DFT results

Compound & Space group & Case & Functional & Density of states N(E) averaged over approximately E$_F$ ± 0.4 eV [states/eV per atom] \\
\hline
Rh2Ni2AsP & P4mm & - & LDA & 0.225 \\
Zr$_3$GaC$_2$ & P6$_3$/mmc & neutral Zr self-interstitial ($\mathrm{Zr_{i}}$), simulation box of 36 atoms & LDA & 0.278 \\
Y$_2$Ag$_2$MgGa$_2$ & C2/m & - & WC & 0.581 \\
W3Mo3Pt2 & P4mm & - & rMS-RPBEl & 0.788 \\